First-principles data

Task: estimate the DFT (r2SCAN) result for an Ag atom inserted into amorphous Zr2Al2O7 (net charge 0, mean of per-cell minimum-energy sites) (remark: this method missed its lab check; a learned potential made the glass; charge or spin leaves the guest in some cells).
Answer: distance from Ag to its nearest atom 2.31 Å